Calculated properties

Task: estimate the DFT-r2SCAN result for an Au atom occupying a Pd lattice site in MnFe3PdNi (space group Pm, No. 6) (1 out of 6).
Answer: a-axis lattice constant 4.627 Å, unit-cell parameter b 2.635 Å, length of lattice vector c 6.360 Å, average bond length at the dopant site (12 nearest neighbors) 2.672 Å and volume change per atom 0.512 %

Q: What does DFT-r2SCAN give for a neutral Al monovacancy in AgCu2Al (space group P4mm, No. 99) (vs. pure elements, 32 atoms/cell) (remark: doubtful)?
A: The defect formation energy is 1.2 eV.

Task: estimate the MACE-MPA-0+D3(BJ) (machine-learned potential) result for the (010) surface of Ba2GeO2S2 (space group P21/m) (12.2 Å film).
Answer: surface energy per unit area 0.6 J/m^2

Task: estimate the r2SCAN+D4 result for MgAgCu2(100) surface (space group I-4m2, No. 119) (5.8 Å thick) (remark: doubtful).
Answer: WF 4.2 eV

Q: What does DFT-HSE06 give for neutral Hg on the Zn site (site 4 of 7) in ordered Hg0.125Zn0.875S (space group P3m1, No. 156) (vs. pure elements, 48 atoms/cell) (remark: doubtful: it includes the strain energy of another functional's geometry)?
A: The defect formation energy is 1.7 eV.

Task: estimate the r2SCAN+rVV10 result for the (100) surface of GaO (gallium(II) oxide) (space group Immm, No. 71) (9.8 Å thick).
Answer: electron affinity 3.6 eV

Q: What does DFT-r2SCAN give for a neutral Y vacancy (site 1 of 2) in Y6SbTe3S2 (space group C2/m) (36-atom cell)?
A: The average nearest-neighbor outward relaxation at the defect site is 0.004 Å and the maximum displacement of a host atom from its unrelaxed position is 0.202 Å.

Q: What does DFT-r2SCAN give for neutral Nb on the Ti site in Ti3Nb3Ge2Si (space group P31m, No. 157) (vs. pure elements, 27 atoms/cell)?
A: The defect formation energy is 0.8 eV.

Task: estimate the DFT-r2SCAN result for Hf2MnB2(101) surface (space group P4/mbm, No. 127) (4.4 Å thick).
Answer: surface energy per unit area 3.2 J/m^2

Q: What does DFT-r2SCAN give for a neutral Si-on-C antisite (site 1 of 2) in Si6C (space group R3m) (42-atom cell, Si-rich)?
A: The defect formation energy is -0.2 eV.

Task: estimate the r2SCAN+SOC result for SrScIn(100) surface (space group P4/nmm, No. 129) (7.4 Å thick).
Answer: WF 3.3 eV

Task: estimate the HISS result for the (111) surface of NbW (space group Fd-3m) (14.8 Å film).
Answer: WF 3.6 eV

Task: estimate the r2SCAN+D3(BJ) result for Na6H2Cl3F (space group Cm, No. 8) (remark: doubtful: it includes the strain energy of another functional's geometry).
Answer: formation energy from the elements -1.6 eV atom⁻¹

Q: What does SG4 give for the (10-10) surface of Hf3IrAu2Al3 (space group P-62m) (17.3 Å film)?
A: The near-Fermi-level density of states (DOS, window half-width ≈ 0.2 eV) is 0.530 states/eV per atom.

Task: estimate the PET-OMAD-S (machine-learned potential) result for Mg4La2PtCu (space group Amm2).
Answer: polycrystalline shear modulus in the Voigt-Reuss-Hill approximation 22.65 GPa, aggregate Young's modulus Y (VRH) 59.58 GPa, Hill-averaged Poisson ratio 0.315, polycrystalline longitudinal sound velocity 3.820 km s⁻¹, aggregate shear-wave velocity VS 1.983 km s⁻¹ and ΘD (elastic) 232.9 K

Q: What does DFT-r2SCAN give for the (100) surface of CaAuIn (space group Pnma) (14.6 Å film)?
A: The average distance from each atom to its closest neighbor is 2.894 Å, the film thickness measured between the outermost atomic centers is 13.80 Å and the minimum atomic pair distance r_min is 2.749 Å.

Task: estimate the WC result for neutral Zr on the Cu site in Zr3CuAl3Si2 (space group P31m, No. 157) (vs. pure elements, 54 atoms/cell) (remark: doubtful: it includes the strain energy of another functional's geometry).
Answer: defect formation energy 3.2 eV

Task: estimate the MACE-MPA-0 (machine-learned potential) result for Ta5Mn4Rh (space group P4/mmm).
Answer: polycrystalline shear modulus in the Voigt-Reuss-Hill approximation 82.87 GPa, aggregate Young's modulus Y (VRH) 222.2 GPa, elastic constant C11 378.6 GPa, elastic constant C12 159.9 GPa, elastic constant C13 194.4 GPa and elastic constant C33 260.2 GPa

Q: What does DFT-PBEsol give for Hf2VC3 (space group P-3m1, No. 164)?
A: The formation energy from the elements is -0.7 eV atom⁻¹.

Task: estimate the DFT (LDA) result for Pt substituting for Al in MnAl (space group Pm-3m) (1 in 16).
Answer: near-Fermi-level density of states (DOS, window half-width ≈ 0.4 eV) 1.236 states/eV per atom, spin polarization P close to the Fermi level -55.26 %, M_tot per cell 33.02 μB and largest local spin magnetic moment μ_spin 2.082 μB

Task: estimate the SevenNet-l3i5+D3(BJ) (machine-learned potential) result for neutral In on the Te site (site 2 of 3) in ordered InTe0.375Se0.375S0.25 (space group Pm, No. 6) (vs. pure elements, 32 atoms/cell).
Answer: defect formation energy 1.3 eV

Q: What does r2SCAN+SOC give for ScRuGa (space group P-62m, No. 189)?
A: The near-Fermi-level density of states (DOS, window half-width ≈ 0.4 eV) is 0.498 states/eV per atom.

Task: estimate the SevenNet-0 (machine-learned potential) result for Ba3ScAlO6 (space group Cmcm, No. 63).
Answer: polycrystalline shear modulus in the Voigt-Reuss-Hill approximation 43.88 GPa, aggregate Young's modulus Y (VRH) 114.0 GPa, highest phonon frequency at q = 0 for the cell used in the calculation 626.6 cm-1, enthalpy of mixing ΔH_mix from the I4/mmm end members Ba3Al2O6 and Ba3Sc2O6 -15.87 meV/atom, Hill-averaged Poisson ratio 0.299 and polycrystalline longitudinal sound velocity 5.312 km s⁻¹

Q: What does GAM give for a 2D form of GaAlSe3 (space group C2/m, No. 12) (1 layer thick)?
A: The direction-averaged hole mass mh (harmonic mean) is 3.026 m_0.